With HISS, we obtain for a sheet of Pt3NiO8 (space group R-3m) (1 layer) a calculated E<sub>g</sub> (direct) of 2.857 eV.
With DFT-HSE06, we obtain for a (010)-oriented surface of orthorhombic YCuO<sub>3</sub> (yttrium copper oxide) (space group #57) (t<sub>film</sub> = 18.2 Å) a calculated E<sub>g</sub> (direct) of 2.377 eV.